Calculated properties

Task: estimate the DFT (LDA) result for Co4PtMn3 [R3m, No. 160] (remark: doubtful).
Answer: net magnetic moment μ 0.51 μB/atom

Task: estimate the DFT-PBEsol result for Nb2MnTe4 [C2/m, No. 12] (spins up-up-down).
Answer: largest on-site spin moment 3.669 μ_B, ΔE vs. the calculation with initially parallel spins -16.05 meV per Mn atom, average DOS within approximately ±0.4 eV of the Fermi level 0.560 states/eV per atom and spin polarization near EF -1.98 %